Calculated properties

Task: estimate the SOGGA11-X result for InCdGaF6 (P312).
Answer: calculated band gap 5.07 eV